Simulation summary

non-crystalline HfO<sub>2</sub> with 6.7 surface OH groups per square nanometer, bis(cyclopentadienyl)dimethylhafnium adsorbed on a full inhibitor layer of aniline (bound by aniline + OH* → C6H6N* + H2O; 4.2 per nm²), less one molecule per cell,, A = 1.19 nm², P = 10 Pa by transition-state theory on r²SCAN+rVV10 (remark: not checked against measurements; one patch of a glass that a learned potential made; with estimated vibrations) -> log10 of the equilibrium fractional coverage by the intact molecule, ignoring reactions (250 °C) -7.1
Cu<sub>2</sub>O(100) model of the Cu native oxide, with 5.6 bridging OH sites per nm², bis(ethylcyclopentadienyl)ruthenium adsorbed on a full inhibitor layer of aniline (bound by aniline + OH* → C6H6N* + H2O; 4.2 per nm²), less one molecule per cell,, A = 1.43 nm², P = 10 Pa by transition-state theory on HSE06-D3(BJ)//r²SCAN+rVV10 (remark: not checked against measurements; with estimated vibrations) -> log10 of the equilibrium fractional coverage by the intact molecule, ignoring reactions (250 °C) -7.0
pristine TiN(100), bis(tert-butylimido)bis(dimethylamido)molybdenum adsorbed on a full inhibitor layer of bis(dimethylamino)dimethylsilane (bound by SiMe2(NMe2)2 → SiC4H12N* + C2H6N*; 1.1 per nm²), A = 1.78 nm², P = 10 Pa by transition-state theory on optB88-vdW//r²SCAN+rVV10 (remark: not checked against measurements; with estimated vibrations) -> log10 of the equilibrium fractional coverage by the intact molecule, ignoring reactions (250 °C) -6.3
non-crystalline Al<sub>2</sub>O<sub>3</sub> with 7.2 surface OH groups per square nanometer, bis(cyclopentadienyl)dihydridomolybdenum adsorbed on a full inhibitor layer of aniline (bound by aniline + OH* → C6H6N* + H2O; 4.5 per nm²), A = 1.11 nm², P = 10 Pa by transition-state theory on rev-vdW-DF2//r²SCAN+rVV10 (remark: not checked against measurements; one patch of a glass that a learned potential made; the slab has a lower form; with estimated vibrations) -> log10 of the equilibrium fractional coverage by the intact molecule, ignoring reactions (250 °C) -9.7
bare Mo(110), Mo(CO)6 adsorbed on a full inhibitor layer of CF3COOH (bound by CF3COOH → C2OF3* + O* + ½ H2; 3.9 per nm²), 1.54 nm² cell, gas at 10 Pa by transition-state theory on r²SCAN+rVV10 (remark: not checked against measurements; with estimated vibrations) -> log10 of the equilibrium fractional coverage by the intact molecule, ignoring reactions (250 °C) -7.1
non-crystalline SiO<sub>2</sub> with 4.1 surface OH groups per square nanometer, MoO2Cl2 adsorbed on a full inhibitor layer of 1,2,4-triazole (bound by triazole + OH* → C2H2N3* + H2O; 3.4 per nm²), A = 1.45 nm², P = 10 Pa by transition-state theory on r²SCAN+rVV10 (remark: not checked against measurements; one patch of a glass that a learned potential made; the slab has a lower form; with estimated vibrations) -> log10 of the equilibrium fractional coverage by the intact molecule, ignoring reactions (400 °C) -6.1
Ru(0001) (clean surface), MoO2Cl2 adsorbed on a full inhibitor layer of aniline (bound by aniline → C6H6N* + ½ H2; 1.9 per nm²), A = 1.57 nm², P = 10 Pa by transition-state theory on optB88-vdW//r²SCAN+rVV10 (remark: not checked against measurements; with estimated vibrations) -> log10 of the equilibrium fractional coverage by the intact molecule, ignoring reactions (400 °C) 0.0
hydrogen-passivated Si<sub>0.5</sub>Ge<sub>0.5</sub>(100)-(2×1) surface with a single H on every dimer atom, HfCl4 adsorbed, A = 1.22 nm², P = 10 Pa by transition-state theory on ωB97M-V//r²SCAN+rVV10 (remark: not checked against measurements; one random arrangement of the alloy) -> log10 of the equilibrium fractional coverage by the intact molecule, ignoring reactions (250 °C) -7.1
non-crystalline Ta<sub>2</sub>O<sub>5</sub> with 4.7 surface OH groups per square nanometer, MoO2Cl2 adsorbed on a full inhibitor layer of butylphosphonic acid (bound by BuPO3H2 + OH* → PC4H10O3* + H2O; 4.7 per nm²), A = 1.27 nm², P = 10 Pa by transition-state theory on HSE06-D3(BJ)//r²SCAN+rVV10 (remark: not checked against measurements; one patch of a glass that a learned potential made; the slab has a lower form; with estimated vibrations) -> log10 of the equilibrium fractional coverage by the intact molecule, ignoring reactions (400 °C) -9.0
W(110) (clean surface), (cyclopentadienyl)tris(dimethylamido)zirconium adsorbed, A = 1.13 nm², P = 10 Pa by transition-state theory on r²SCAN+rVV10 (remark: crowded by its periodic images; the adsorbed molecule has a nearly broken bond) -> log10 of the equilibrium fractional coverage by the intact molecule, ignoring reactions (250 °C) 0.0
bare Cu(111), tricarbonyl(trimethylenemethane)ruthenium adsorbed on a full inhibitor layer of 2,2,6,6-tetramethyl-3,5-heptanedione (enol) (bound by Hthd → C11H19O2* + ½ H2; 1.3 per nm²), less one molecule per cell,, 1.48 nm² cell, gas at 10 Pa by transition-state theory on rev-vdW-DF2//r²SCAN+rVV10 (remark: not checked against measurements; the inhibitors move aside, over an unknown barrier; with estimated vibrations) -> log10 of the equilibrium fractional coverage by the intact molecule, ignoring reactions (250 °C) -6.5
Si(100)-(2×1), with one H on each dimer atom, B2H6 adsorbed, 1.18 nm² cell, gas at 10 Pa by transition-state theory on rev-vdW-DF2//r²SCAN+rVV10 (remark: not checked against measurements) -> log10 of the equilibrium fractional coverage by the intact molecule, ignoring reactions (250 °C) -8.9
amorphous Si<sub>3</sub>N<sub>4</sub> film surface with NH<sub>2</sub> and NH site densities of 4.3 and 4.3 nm⁻², respectively, tetrakis(dimethylamido)hafnium adsorbed on a full inhibitor layer of butanoic acid (bound by nPrCOOH + NH2* → C4H7O2* + NH3; 4.3 per nm²), less one molecule per cell,, A = 1.16 nm², P = 10 Pa by transition-state theory on r²SCAN+rVV10 (remark: not checked against measurements; one patch of a glass that a learned potential made; the slab has a lower form; with estimated vibrations) -> log10 of the equilibrium fractional coverage by the intact molecule, ignoring reactions (250 °C) -8.6
wurtzite CoO(0001) with 5.7 bridging OH per nm² (a model of cobalt's native oxide), HfCl4 adsorbed on a full inhibitor layer of acetic acid (bound by AcOH + OH* → C2H3O2* + H2O; 5.7 per nm²), 1.40 nm² cell, gas at 10 Pa by transition-state theory on rev-vdW-DF2//r²SCAN+rVV10 (remark: not checked against measurements; this method nearly closes the oxide's gap; with estimated vibrations) -> log10 of the equilibrium fractional coverage by the intact molecule, ignoring reactions (250 °C) -11.7
amorphous TiO2 with 4.1 OH per nm², tricarbonyl(trimethylenemethane)ruthenium adsorbed on a full inhibitor layer of acetic acid (bound by AcOH + OH* → C2H3O2* + H2O; 4.1 per nm²), 1.46 nm² cell, gas at 10 Pa by transition-state theory on optB88-vdW//r²SCAN+rVV10 (remark: not checked against measurements; one patch of a glass that a learned potential made; with estimated vibrations) -> log10 of the equilibrium fractional coverage by the intact molecule, ignoring reactions (250 °C) -5.0
Pt(111) (clean surface), tetrakis(dimethylamido)hafnium adsorbed on a full inhibitor layer of (dimethylamino)trimethylsilane (bound by SiMe3(NMe2) → SiC5H14N* + ½ H2; 1.8 per nm²), A = 1.67 nm², P = 10 Pa by transition-state theory on optB88-vdW//r²SCAN+rVV10 (remark: not checked against measurements; with estimated vibrations) -> log10 of the equilibrium fractional coverage by the intact molecule, ignoring reactions (250 °C) -7.0
H-capped germanium (100)-(2×1) surface, one H on each atom of the dimers, GeH4 adsorbed, A = 1.28 nm², P = 10 Pa by transition-state theory on HSE06-D3(BJ)//r²SCAN+rVV10 (remark: not checked against measurements) -> log10 of the equilibrium fractional coverage by the intact molecule, ignoring reactions (250 °C) -7.6
hydroxylated monoclinic ZrO2(-111), with 4.5 bridging OH per nm², carrying the product of O-H* + MoO2Cl2 → O-MoO2Cl* + HCl, H2 adsorbed, A = 1.33 nm², P = 10 Pa by transition-state theory on rev-vdW-DF2//r²SCAN+rVV10 (remark: not checked against measurements; the precursor's own reaction is doubtful) -> log10 of the equilibrium fractional coverage by the intact molecule, ignoring reactions (250 °C) -8.3